Calculated properties

Pt2Ge3 (Pnma), temperature: 1200; PET-MAD corrected by r²SCAN, by classical dynamics; mean linear thermal expansion from 300 K to 1200 K in dynamics under a potential corrected by DFT: 13.3 10⁻⁶/K